At the r2SCAN level, CaPdGa2Si (Cmcm) shows an electronic density of states at the Fermi level N(EF) of 0.30 per eV per atom.
At the r2SCAN level, CoSc2Sb (P21/m) shows an electronic density of states at the Fermi level N(EF) of 0.053 per eV per atom.
According to r2SCAN, PdCuGa6 (C2/m) has an electronic density of states at the Fermi level N(EF) of 0.32 per eV per atom.
According to r2SCAN, Zn2Pt2ZrSr (P-3m1) has an electronic density of states at the Fermi level N(EF) of 0.64 per eV per atom.
At the r2SCAN level, Pd7Y3P4 (C2/m) shows an electronic density of states at the Fermi level N(EF) of 0.56 per eV per atom.
According to r2SCAN, W5P4 (I4/m) has an electronic density of states at the Fermi level N(EF) of 0.31 per eV per atom.
At the r2SCAN level, Sn4Au3MgBa2 (P-4m2) shows an electronic density of states at the Fermi level N(EF) of 0.35 per eV per atom.
According to r2SCAN, Hf3Pd12Ag (P4/mmm) has an electronic density of states at the Fermi level N(EF) of 0.28 per eV per atom.
According to r2SCAN+rVV10, Ag2RhBa8 (C2/m) has an electronic density of states at the Fermi level N(EF) of 0.70 per eV per atom.
According to r2SCAN, ζ-Cu10Sb3 has an electronic density of states at the Fermi level N(EF) of 0.21 per eV per atom.
According to r2SCAN+rVV10, thallium(I) selenide (P-3m1) has an electronic density of states at the Fermi level N(EF) of 0.033 per eV per atom.
According to r2SCAN, SrLa2Mg9 (R-3m) has an electronic density of states at the Fermi level N(EF) of 0.79 per eV per atom.
At the r2SCAN level, ZnAu2Mg (P63/mmc) shows an electronic density of states at the Fermi level N(EF) of 0.34 per eV per atom.
At the r2SCAN level, Co8Nb3Mg (P3m1) shows an electronic density of states at the Fermi level N(EF) of 0.98 per eV per atom.
At the r2SCAN level, Ga2IrSc (P21/m) shows an electronic density of states at the Fermi level N(EF) of 0.55 per eV per atom.
At the r2SCAN level, Zn5Ba2Ge (Cmcm) shows an electronic density of states at the Fermi level N(EF) of 0.57 per eV per atom.
According to r2SCAN, Pt4Rh2Ta (C2/m) has an electronic density of states at the Fermi level N(EF) of 0.90 per eV per atom.
At the r2SCAN level, In4Ti5Hf (P4/mmm) shows an electronic density of states at the Fermi level N(EF) of 0.46 per eV per atom.
According to r2SCAN, MgRh2Ge2 (I4/mmm) has an electronic density of states at the Fermi level N(EF) of 0.34 per eV per atom.
At the r2SCAN level, Ir3RuCa2Ge4 (P-4m2) shows an electronic density of states at the Fermi level N(EF) of 0.42 per eV per atom.
According to r2SCAN, WHfB2 (Amm2) has an electronic density of states at the Fermi level N(EF) of 0.15 per eV per atom.
According to r2SCAN, In4Co (Im-3m) has an electronic density of states at the Fermi level N(EF) of 0.48 per eV per atom.
At the r2SCAN level, NaRh2P4O14 (P-1) shows an electronic density of states at the Fermi level N(EF) of 0.28 per eV per atom.
At the r2SCAN level, Sn2InRh3Y3 (Amm2) shows an electronic density of states at the Fermi level N(EF) of 0.74 per eV per atom.
At the r2SCAN level, Ir3InAl2 (P4/mmm) shows an electronic density of states at the Fermi level N(EF) of 0.30 per eV per atom.
At the r2SCAN level, AlY2Si3 (Fmmm) shows an electronic density of states at the Fermi level N(EF) of 0.52 per eV per atom.
At the r2SCAN level, ZnAgRuLa2 (P21/m) shows an electronic density of states at the Fermi level N(EF) of 0.68 per eV per atom.
At the r2SCAN level, Sn8TiLa4 (Pmm2) shows an electronic density of states at the Fermi level N(EF) of 0.51 per eV per atom.
According to r2SCAN, Al8Fe9Hf2 (R-3m) has an electronic density of states at the Fermi level N(EF) of 0.36 per eV per atom.
According to r2SCAN, Tl3TcSc4 (P4/mmm) has an electronic density of states at the Fermi level N(EF) of 0.60 per eV per atom.
At the r2SCAN level, GaScGe (Cmcm) shows an electronic density of states at the Fermi level N(EF) of 0.51 per eV per atom.
According to r2SCAN, Ga2RhV (Fm-3m) has an electronic density of states at the Fermi level N(EF) of 0.36 per eV per atom.